Computed values

## dangling bond on a silicon atom with two Si and one O nearest neighbors, in the vicinity of the Al2O3/Si(001) interface, 0.6 Å into the Si from interface 1, the upper (001) face of Si against Al2O3, total charge -1, reaction: Si-H + H in a bond of the channel → bare Si + H2
r2SCAN meta-GGA results
remark: one path at one site in one model; the bonds that change differ from those named; the same calculation in HSE06 missed its lab check
activation barrier in the forward direction: 1.04 eV
backward barrier: 1.01 eV
ΔE_rxn: 0.03 eV

## hydroxylated m-ZrO2(-111) surface bearing 2.3 terminal and 2.3 bridging OH plus 2.3 H2O per nm², reaction O-H* + Ti(NMe2)4 → O-Ti(NMe2)3* + HNMe2 (first ligand exchange), surface cell area 1.33 nm²
r²SCAN+rVV10 results
Bader atomic charge Q(H) of the reacting atom in the transition-state structure: 0.56 e
Bader atomic charge Q(Ti) of the reacting atom in the transition-state structure: 2.05 e
Bader atomic charge Q(N) of the reacting atom in the transition-state structure: -1.22 e

## gas-phase reaction ZrCl3F + HF → ZrCl2F2 + HCl
CCSD(T)//ωB97X-D3(BJ) results
remark: the same calculation in ωB97M-V missed its lab check on transition metals' reaction enthalpies
molar reaction enthalpy Δ_rH at T = 298 K: -19.8 kJ/mol

## amorphous In-Ga-Zn oxide (In:Ga:Zn = 10:1:1), O atom (bonded to 2 In and 1 Ga; 2.64 Å from the defect) at interstitial H (charge -1; as H on metal; nearest metals Ga at 1.6 Å, In at 2.9 Å, In at 3.1 Å, Zn at 3.2 Å and In at 3.3 Å)
r2SCAN meta-GGA results
remark: such values missed their lab check; a learned potential made the glass; the structure isn't a minimum in HSE06; usually not the lowest form at this charge
nuclear quadrupole coupling constant C_Q of ¹⁷O: 3.15 MHz
η (EFG): 0.84

## gaseous HfCl4(NMe3), name: tetrachloro(trimethylamine)hafnium
binary-encounter-Bethe (BEB) theory on Hartree-Fock orbitals with an ωB97M-V threshold results
remark: not checked against measurements
electron-impact ionisation rate coefficient for Maxwellian electrons at kT = 2 eV: 3.2e-16 m³/s

## the reaction BH2OCH(CH2N(CH3)2)(CH3)* → BHOCH(CH2N(CH3)2)(CH3)* + H* on Ni(111)
RPBE//rev-vdW-DF2 results
remark: a lower, chelated state may have been missed
transition-state energy relative to the adsorbed reactant: 0.02 eV

## AlP (F-43m) with Te on 3.12% of the P sites (7.6×10²⁰ cm⁻³), periodic array of neutral dopants, at the undoped r2SCAN lattice, no spin-orbit coupling
TASK on r²SCAN geometries results
remark: not checked against measurements
change in VBM energy due to doping, with the host atom cores as reference: -0.041 eV
VBM spectral weight: 100 %
VBM weight on Te: 3.6 %
CBM shift upon doping, with host-core alignment: -0.095 eV
conduction-band-edge spectral weight after doping: 99 %
Te character of the CBM: 2.4 %

## monolayer GeTe (SnS type), polar initial guess, then relaxed
HSE06 on r²SCAN+rVV10 geometries results
remark: not checked against measurements
VBM w.r.t. upper vacuum, at 0.75 ΓX from Γ: -4.360 eV
conduction band edge E_c at 0.80 of the Γ–Y distance from the zone center, relative to the vacuum level on the upper side: -3.178 eV

## As2Se3 (amorphous), one NO molecule, guest in the most stable position of one cell, its centre 2.7 Å from the nearest atom of the empty glass, nearest guest–host pair N–Se at 2.91 Å
PBE0-D3(BJ) on r²SCAN+rVV10 geometries results
remark: not checked against measurements; a learned potential made the glass; the search can miss sites where the gas takes an electron or reacts
energy of solution from the gas phase (negative if energetically favourable): -0.19 eV

## Ir(C5H7O2)3 adsorbed on H-modified Ir(211) (5.5 H adatoms per nm²), 1.82 nm² cell, acac: acetylacetonate
rev-vdW-DF2 results
remark: this method missed its lab check on clean surfaces
binding energy to the surface (negative if bound): -1.95 eV
adsorption energy difference from the bare surface (positive if weaker): 1.28 eV

## an As vacancy near the interface of pseudomorphic Al0.25Ga0.75As on GaAs(001), 2.1 Å into the Al0.25Ga0.75As from interface 1, at a site bonded to 1 Al + 3 Ga, Fermi level at the VBM of GaAs, against grey As
HSE06 hybrid DFT results
remark: one site in one model; not converged with the cell's size; not checked against measurements
formation energy for a defect charge of -1: 4.45 eV
formation energy for a defect charge of -2: 5.60 eV
formation energy for a defect charge of -3: 6.67 eV

## O interstitial near the amorphous ZrO2/amorphous Al2O3 interface, host a-ZrO2, depth from interface 2: 3.2 Å, bonded neighbors: 2 O at q = +2, 3 Zr at q = -2
HSE06 hybrid DFT results
remark: one site in one model; a metastable level; the defect moves or rebonds away from this site; its depth differs with its charge; this method missed its lab check
(-1/-2) charge transition level above the VBM of amorphous Al2O3: 1.20 eV
E_C − E_t (-1/-2, a-Al2O3): 4.24 eV

## bare α-Al2O3(0001), reaction SiH2Cl2 → SiH2Cl* + Cl* (dissociative adsorption), 1.37 nm² cell
RPBE//r²SCAN+rVV10 results
remark: not checked against measurements
ΔE_ads of the pre-reaction complex (negative when bound): 0.01 eV
reaction energy ΔE (separated reactants → product): -0.95 eV
reaction energy referenced to the separated reactants, for the most favourable site found: -1.27 eV

## 3C-SiC in F-43m, No. 216, defect pair of an O-on-C substitution and an O-on-C substitution, 3C polytype, charge +2, Cs symmetry, atom: the defect's O with the longer distance to its nearest Si, with 3 Si as neighbours
r2SCAN meta-GGA results
maximum eigenvalue of the atom's 3×3 on-site Hessian block (all other atoms frozen): 13.6 eV/Å²
on-site force constant along the intermediate principal axis (all other atoms fixed): 13.0 eV/Å²
lowest eigenvalue of the single-atom Hessian (all other atoms frozen): 10.1 eV/Å²

## amorphous phase of In-Ga-Zn-O with 5:1:3 cation stoichiometry, O atom (bonded to 4 In; 3.23 Å from the defect) at interstitial H (charge +1; as a hydroxyl; nearest metals In at 2.5 Å, Ga at 2.5 Å, Zn at 2.9 Å, In at 2.9 Å and In at 3.1 Å)
r2SCAN meta-GGA results
remark: not checked against measurements; a learned potential made the glass; includes a lasting rearrangement of the glass; without the cell's charged background, about 0.2 eV higher per unit of positive charge; with the core hole its sign may differ
initial-state ΔBE(O 1s) vs. the O mean in the defect-free film: 0.39 eV
change in the atom's initial-state O 1s binding energy on introducing the defect: 0.16 eV

## fluorinated monoclinic HfO2(-111), with 18.3 F per nm², reaction Hf(NMe2)2* + F* + HNMe2(g) → Hf(NMe2)3* + HF(g) at a top Hf atom (originally bonded to 6 F; already out on the surface, 6.3 Å from its lattice site), in a rebuilt form of the surface, 1.31 nm² cell
r²SCAN+rVV10 results
remark: not checked against measurements; includes a rearrangement of the surface; the last uptake includes an O atom's return to its site; the surface has many rebuilt forms, and lower ones may exist; the surface is metastable, as it has a lower form
energy of reaction for ligand uptake: 1.46 eV